| Crystal | Space group | Functional | Remark | ΔE_f [eV/atom] |
|---|---|---|---|---|
| ordered Cd0.4Zn0.6O | I-4m2, #119 | GGA-PBEsol | - | -1.26 |
| Ta3TiW4 | Pmm2, #25 | r2SCAN+rVV10 | doubtful: it includes the strain energy of another functional's geometry | 0.08 |
| Mg3O8Si2Zn | R-3m, #166 | GGA-PBEsol | - | -2.63 |
| Sr4Ir4AlGaSi2 | I4mm | TPSS | doubtful: it includes the strain energy of another functional's geometry | -0.63 |
| AcNa2STe3Y | Pm, #6 | PET-OMat-S (machine-learned potential) | - | -1.45 |
| Al4As2NP | I-4, #82 | LDA | - | -0.72 |
| layered LiO2Rh | R-3m, #166 | WC | doubtful: it includes the strain energy of another functional's geometry | -1.27 |
| CGe3Mo2Sn2 | Pmm2, #25 | r²SCAN | doubtful: it relaxed to a cell whose proportions differ from the given one's by over 8% | 0.70 |
| GeMnSr | P4/nmm, #129 | GGA-PBEsol | - | -0.30 |
| K3ORb3Te2 | Fmm2, #42 | r²SCAN | - | -1.19 |
| CuTa2W2 | C2/m, #12 | PET-MAD-S 1.6 (machine-learned potential) | - | 0.18 |
| AgCuF6 | R-3, #148 | SevenNet-l3i5 (machine-learned potential) | doubtful: it relaxed to a cell whose proportions differ from the given one's by over 8% | -1.22 |